Calculated properties

Formula & System & Functional & Remark & Result \\
\hline
gas-phase reaction CHBr3 → CBr3 + H & - & CCSD(T)//PBE0-D3(BJ) & - & bond dissociation enthalpy (BDE) at 298 K 393.0 kJ/mol \\
gas-phase reaction SnH2F2 → SnH2F + F & - & r2SCAN-D4//PBE0-D3(BJ) & - & bond dissociation enthalpy (BDE) at 298 K 487.9 kJ/mol \\
gas-phase reaction SiEtF3 → SiEtF2 + F & - & PBE0-D3(BJ) & - & bond dissociation enthalpy (BDE) at 298 K 656.2 kJ/mol; reaction entropy at a temperature of 298 K and a pressure of 1 bar 146 J/(mol K) \\
gas-phase reaction LaCl2(OiPr) → LaCl2 + OiPr & - & ωB97M(2)//PBE0-D3(BJ) & not checked against measurements & bond dissociation enthalpy (BDE) at 298 K 497.6 kJ/mol \\
gas-phase reaction TiF(OH)3 → Ti(OH)3 + F & - & PBE0-D3(BJ) & - & bond dissociation enthalpy (BDE) at 298 K 550.7 kJ/mol; reaction entropy at a temperature of 298 K and a pressure of 1 bar 141 J/(mol K) \\
gas-phase reaction Li(thd) → Li + thd & thd: 2,2,6,6-tetramethyl-3,5-heptanedionato & PBE0-D3(BJ) & not checked against measurements & bond dissociation enthalpy (BDE) at 298 K 473.2 kJ/mol; reaction entropy at a temperature of 298 K and a pressure of 1 bar 155 J/(mol K) \\
the gas-phase reaction GaMe2(NHEt) → GaMe2 + NHEt & - & PBE0-D3(BJ) & not checked against measurements & bond dissociation enthalpy (BDE) at 298 K 346.4 kJ/mol; reaction entropy at a temperature of 298 K and a pressure of 1 bar 174 J/(mol K) \\
gas-phase reaction GaMe2Cl → GaMeCl + Me & - & PBE0-D3(BJ) & not checked against measurements & bond dissociation enthalpy (BDE) at 298 K 304.2 kJ/mol; reaction entropy at a temperature of 298 K and a pressure of 1 bar 157 J/(mol K) \\